{"compound": "a-GaZnO (Ga:Zn = 2:1)", "system": "O atom (bonded to 3 Ga; 3.66 Å from the defect) at an O vacancy holding two H (charge +2; as one H on metal and a hydroxyl; the missing O was bonded to 2 Ga and 2 Zn; nearest metals Ga at 1.7 Å, Ga at 2.3 Å, Zn at 2.4 Å, Zn at 2.5 Å and Ga at 3.5 Å)", "method": "HSE06 on r2SCAN geometries", "remark": "such values missed their lab check; a learned potential made the glass", "¹⁷O C_Q [MHz]": 6.01}
{"compound": "rearranged form of amorphous SiO2 with OH, then modified (OH replaced by Cl: 0.7 per nm²)", "system": "recoil ejection of Cl from the surface, kick along the outward normal to the Cl atom, which has 1 Cl-Si bond to the surface and lies 0.81 Å below the highest atom, 1.45 nm² cell at 0 K", "method": "RPBE on r2SCAN geometries", "remark": "not checked against measurements; a learned potential made the glass", "frozen-geometry removal energy E_rem of neutral Cl [eV]": 4.74}
{"compound": "wurtzite AlN", "space_group": "P6_3mc, hexagonal", "system": "Y–Hf defect pair (Y_Al–Hf_Al), charge 0, spin 1/2, about C1 symmetry, nucleus: Al with 4 N at 1.87 to 1.89 Å, 3.18 Å from the atom with the most spin", "method": "PBEsol on HSE06 geometries", "remark": "the isotropic part lacks core polarization", "isotropic component of the aluminum-27 hyperfine interaction [MHz]": 27.8, "²⁷Al dipolar hyperfine coupling b (A∥ = a_iso + 2b) [MHz]": 0.84}
{"compound": "Rh", "space_group": "Fm-3m, cubic", "system": "ledge along [1-10] on the (110)-oriented surface, non-reconstructed (7 7 -1) vicinal slab, 1 ML step height, 13.2 Å terrace width", "method": "LDA on rescaled PBEsol geometries", "remark": "rough, as it depends on the slab's thickness; such dipoles came out smaller than the few measured ones", "step-induced dipole moment μ per edge repeat (μ > 0 lowers the work function) [D]": -0.061}